Task: estimate the r²SCAN result for an O atom (bonded to 3 Ga at 1.82 to 1.99 Å) in a-Ga-Zn-O (cation ratio Ga:Zn = 2:1) (quenched, defect-free, sample ID 3) (remark: such values missed their lab check; a learned potential made the glass).
Answer: quadrupole coupling C_Q of ¹⁷O 5.49 MHz and field-gradient asymmetry η 0.62

Task: estimate the harmonic transition-state theory on optB88-vdW//rev-vdW-DF2 result for H elimination from adsorbed cyclo[CH2CH2CH2CH2CHCH] to cyclo[CH2CH2CH2CHCHCH]* and H* on the tetragonal MoSi2(110) surface terminated by both Mo and Si (remark: the same calculation in rev-vdW-DF2 missed its lab check on barriers).
Answer: log10 of the forward rate constant in s⁻¹ (200 °C) 5.5, log10 of the forward rate constant in s⁻¹ (300 °C) 6.8, log10 of the forward rate constant in s⁻¹ (400 °C) 7.8, log10 of the backward rate constant in s⁻¹ (300 °C, per site at unit coverages) 8.3 and log10 of the reaction probability per collision from the gas (300 °C) -0.4

Q: What does transition-state theory on rev-vdW-DF2//r2SCAN+rVV10 give for the etch step (*O)Si(OH)3 + H2O(g) + H2O(g) → *OH + H2O(g) + Si(OH)4(g) (H2O breaking the last Si-O back bond, with a second H2O as the proton's relay; once the site has reacted with 2 H2O) on amorphous Si2N2O with surface concentrations [NH2] = 1.7 nm⁻², [OH] = 3.4 nm⁻² and [NH] = 3.4 nm⁻² (surface Si with pre-reaction bonds to O of 1.62, 1.62, 1.63 and 1.63 Å, of which the 1.62 Å one breaks, lateral cell area 1.18 nm²) (remark: r2SCAN+rVV10 missed its lab check on barriers; a higher saddle may lie on the way; its edge-sharing tetrahedra may be unusually reactive; one patch of a glass that a learned potential made; one site of one small amorphous model; the products lie above the transition state; the surface is metastable, as it has a lower form)?
A: The log10 of the rate constant of crossing the barrier in s⁻¹ (from the adsorbed state, 25 °C) is -4.7, the log10 of the rate constant of crossing the barrier in s⁻¹ (from the adsorbed state, 250 °C) is 1.7 and the log10 of the rate constant of crossing the barrier in s⁻¹ (from the adsorbed state, 600 °C) is 5.1.

Task: estimate the LAK on r2SCAN geometries result for a Zn atom (bonded to 4 O; 3.86 Å from the defect) at interstitial H (charge -1; as H on metal; nearest metals Zn at 1.7 Å, Zn at 1.8 Å, Zn at 2.3 Å, Zn at 2.4 Å and Zn at 2.7 Å) in a-Ga-Zn-O (cation ratio Ga:Zn = 1:1) (remark: such values missed their lab check; a learned potential made the glass; usually not the lowest form at this charge; includes a lasting rearrangement of the glass).
Answer: quadrupole coupling C_Q of ⁶⁷Zn -22.8 MHz

Q: What does PBEsol on r2SCAN geometries give for Os on Si's site in NiSi2 [Fm-3m] (rich limits set by the pure elements or spontaneous vacancies, ignoring other compounds) (remark: not checked against measurements)?
A: The solution energy (Ni-rich, Os from bulk Os) is 0.07 eV and the solution energy (Si-rich, Os from bulk Os) is 0.75 eV.

Q: What does r²SCAN give for interfacial Fe in the Cu(111)/Ti-TiN(111) coincidence interface (Ti-terminated TiN) (area per solute 0.66 nm², supercell with 4:3 surface cells, rotation angle 30°, in-plane strains in TiN of -2.4% and -2.4%) (remark: this method missed its lab check; an idealized interface, with no sites tried inside the TiN; the conductor would break within itself first)?
A: The Rice-Wang change in the work of separation per solute atom (negative if embrittling) (solute on the Cu fracture surface) is 0.34 eV and the change in the work of separation per area (solute on the Cu fracture surface) is 0.08 J/m².

Task: estimate the HSE06 (partly with r2SCAN force constants) + T-matrix and Boltzmann transport result for Sr on C's site in C [Fd-3m] (charge +1, 3 unpaired electrons, no free-carrier scattering) (remark: the same calculation in r2SCAN missed its lab check on dopants that give free carriers; leaves out scattering by the defect's spin or reorientation; from a small supercell, whose images affect the defect strongly).
Answer: lattice thermal conductivity at 300 K (1e17 defects/cm³) 2580 W/(m K), lattice thermal conductivity at 300 K (1e18 defects/cm³) 2360 W/(m K), lattice thermal conductivity at 300 K (1e19 defects/cm³) 1500 W/(m K) and lattice thermal conductivity at 300 K (1e20 defects/cm³) 441 W/(m K)

Q: What does a mean-field microkinetic model on r2SCAN+rVV10//rev-vdW-DF2 (worse than guessing on published processes) give for thermal ALD Co on Co(0001), pulse sequence CoH(PF3)4 → O2 → NH3 (doses: 10 Pa for 2 s then 100 Pa for 10 s then 100 Pa for 10 s, with 5 s purges) (remark: this model missed its lab check; self-limited growth, with solid Co3O4 favoured)?
A: The net Co growth per cycle (200 °C) is 0.44 atoms/nm² and the net Co growth per cycle (300 °C) is 1.8 atoms/nm².

Q: What does r2SCAN molecular dynamics give for the recoil ejection of SiBr from the surface of initially clean Si(100)-p(2×2) (asymmetric dimers) with 3.4 Br/nm² added (outward momentum normal to the surface imparted to the entire SiBr moiety, attached via 3 Si–Si bonds with its Si lying 2.08 Å beneath the topmost atom, 1.18 nm² simulation cell, 0 K) (remark: this method missed its lab check on differences between elements' cohesive energies; a weaker kick already tears the group apart; the threshold for a recoil of one of its atoms alone could be quite different)?
A: The threshold recoil energy is 16.8 eV and the ratio of the threshold recoil energy to the frozen-atom removal energy is 2.74.

Task: estimate the r²SCAN result for a Ga atom (bonded to 4 O; 2.58 Å from the defect) at interstitial H (charge +1; as a hydroxyl; nearest metals Ga at 2.3 Å, Ga at 2.4 Å, Ga at 2.6 Å, Zn at 2.6 Å and Ga at 3.1 Å) in a-Ga-Zn-O (cation ratio Ga:Zn = 5:1) (remark: not checked against measurements; a learned potential made the glass; without the cell's charged background, about 0.2 eV higher per unit of positive charge; with the core hole its sign may differ).
Answer: initial-state Ga 1s binding-energy shift (relative to its element's mean in the defect-free film) 0.43 eV and initial-state Ga 1s binding-energy shift (relative to the same atom without the defect) 0.21 eV

Q: What does r2SCAN+rVV10 on rev-vdW-DF2 geometries give for an ordered monolayer of the thiol C11H25NS (R-SH → RS* + ½ H2, R = 11-aminoundecyl) on pristine Ni(111) (3.85 molecules per square nanometre, with 1 in the computational cell) (remark: not checked against measurements; uncertain by about 0.2 μB)?
A: The change in the ferromagnetic slab's spin moment on coating is -0.2 μB per molecule.

Task: estimate the r2SCAN on r2SCAN+rVV10 geometries result for an O atom (in C4H10AlO; bonded to C and Al, and to Al of the surface) of the adsorbed product of the step O-H* + AlMe2(OiPr) → O-AlMe(OiPr)* + CH4 on chlorinated α-Al2O3(0001), with 5.1 terminal Cl and 5.1 bridging OH per nm² (coverage 0.73 per nm²) (remark: the product may have lower forms).
Answer: Bader charge of O (ground state) -1.43 e, Bader charge of O (with the core hole, counting its charge) -0.84 e and adsorbate's gain of Bader electrons with the core hole (which overstates the charge transfer) 0.18

Task: estimate the PBEsol on HSE06 geometries result for the (Ta_Hf + Y_Hf) complex in hafnia (HfO2) [Pca21, No. 29] (charge -1, spin 1/2, about C1 symmetry, nucleus: Hf with 7 O at 2.04 to 2.23 Å, 3.45 Å from the atom with the most spin) (remark: hardly checked against measurements for such a metal; the electron may be partly the host's own; the isotropic part lacks core polarization).
Answer: isotropic ¹⁷⁷Hf hyperfine coupling a 18.4 MHz and axial ¹⁷⁷Hf hyperfine coupling b (A∥ = a + 2b) -0.43 MHz

Q: What does r2SCAN on r2SCAN+rVV10 geometries give for a surface O atom (bonded to H and 3 Mg, and to Zn of the adsorbate; donating an H bond to O; 0.2 Å above the adsorbate-free surface's top heavy atom) beside intact adsorbed ZnEt2 on hydroxylated MgO(111), with 13.1 bridging OH per nm² (coverage 1.09 per nm²)?
A: The Bader charge of O (ground state) is -1.44 e and the Bader charge of O (with the core hole, counting its charge) is -0.90 e.

Task: estimate the HSE result for Mg on Si's site next to interstitial F in 4H-SiC [P63mc] (on the hexagonal site of Si, net spin 0 μB at charge -1 and 1 μB at charge -2, in a metastable form at charge -1) (remark: a lower electronic state was found; one charge is never the lowest (negative U); such energies were too low in their lab check).
Answer: vertical photoionization energy (electron release from charge -2) 2.62 eV and vertical emission energy if radiative (hole capture at charge -2) 0.52 eV

Q: What does r2SCAN+rVV10 give for a supported Fe_3 cluster on bare RuO2(110) (most stable structure located, not reacted with the substrate) (remark: this method missed its lab check; rests on an intact structure that is metastable against reacting with the surface; the slab's magnetism may be an artefact)?
A: The binding energy per atom against isolated adatoms (positive if bound) is 0.18 eV, the energy to detach one atom as an isolated adatom is 0.42 eV, the energy per atom relative to the bulk metal is 0.55 eV and the binding energy per atom against free atoms (positive if bound) is 4.34 eV.

Q: What does ωB97X-D3(BJ) give for SiH(CH3)3 + SiF2 → CH3SiH(CH3)SiF2CH3 (insertion, gas phase)?
A: The Si-C distance (broken bond, in the product) is 3.58 Å, the Si-C Mayer bond order (broken bond, in the product) is 0.00, the Si-Si distance (new bond in the product) is 2.33 Å, the Si-Si Mayer bond order (new bond in the product) is 0.92, the Si-C distance (new bond in the product) is 1.85 Å and the Si-C Mayer bond order (new bond in the product) is 1.14.

Q: What does rev-vdW-DF2 give for an adlayer of CH3O on Al-terminated D023-ZrAl3(110) (1.47 nm² cell) (remark: the surface itself rearranges; may be far too high, as forms that rebuild the surface were set aside)?
A: The work function (11.6 per nm²) is 2.63 eV, the mean Bader charge per adsorbate (11.6 per nm²) is -0.91 e, the work function (12.9 per nm²) is 2.41 eV and the mean Bader charge per adsorbate (12.9 per nm²) is -0.91 e.

Task: estimate the PBEsol on HSE06 geometries result for the (Ca_Ga + In_Ga) complex in wurtzite gallium(III) nitride (charge 0, spin 1/2, about C1 symmetry, nucleus: Ca with 4 N at 2.20 to 2.26 Å, part of the defect, 2.26 Å from the atom with the most spin).
Answer: quadrupole coupling eQVzz/h of ⁴³Ca -1.70 MHz and net spin on the atom (in its Voronoi cell) 0.031 electrons

Q: What does G0W0@ωB97X-D3(BJ)//ωB97X-D3(BJ) give for gaseous GeMe3(OSiH3) (name: trimethyl(siloxy)germane)?
A: The binding energy of occupied level 7 (counted from the highest, with levels of like energy grouped) is 14.3 eV, the binding energy of occupied level 8 (counted from the highest, with levels of like energy grouped) is 14.7 eV, the binding energy of occupied level 9 (counted from the highest, with levels of like energy grouped) is 16.4 eV and the binding energy of occupied level 10 (counted from the highest, with levels of like energy grouped) is 18.2 eV.

Q: What does HISS give for V_O in a-In-Ga-Zn-O (In:Ga:Zn = 2:1:3) (remark: a learned potential made the glass; not checked against measurements)?
A: The standard deviation over sites of the lowest single-hop barrier (charge +2, the vacancy moves) is 0.43 eV.

Q: What does RPBE at r2SCAN's lattice give for the (B_Al + Sc_Al) complex in wurtzite aluminum nitride (charge +1, Cs symmetry, local vibrational mode: the 2nd highest of 2)?
A: The harmonic wavenumber is 967 cm-1.

Task: estimate the binary-encounter-Bethe (BEB) theory on G0W0 levels//ωB97X-D3(BJ) result for gaseous NbH5 (name: niobium pentahydride) (remark: not checked against measurements).
Answer: total electron-impact ionization cross section at 12 eV 0.266 Å², total electron-impact ionization cross section at 15 eV 1.82 Å², total electron-impact ionization cross section at 20 eV 4.04 Å², total electron-impact ionization cross section at 30 eV 6.45 Å², total electron-impact ionization cross section at 50 eV 7.84 Å² and total electron-impact ionization cross section at 70 eV 7.94 Å²

Task: estimate the r²SCAN result for the (F_O + La_Hf) complex in ordered Hf0.5Zr0.5O2 [Pc, No. 7] (ferroelectric orthorhombic phase with alternating (001) planes of Hf and Zr, q = -2, at the O site neighboring 2 Zr at 2.04–2.16 Å and 1 Hf at 2.13 Å).
Answer: Bader charge of Zr (one atom 2.8 Å from the defect's centre) 2.19 e, Bader charge of O (one atom 3.2 Å from the defect's centre) -1.33 e, Bader charge of O (mean over 2 atoms 3.3 Å from the defect's centre) -1.35 e, Bader charge of O (one atom 3.4 Å from the defect's centre) -1.34 e, Bader charge of O (one atom 3.5 Å from the defect's centre) -1.33 e and Bader charge of O (mean over 2 atoms 3.7 Å from the defect's centre) -1.33 e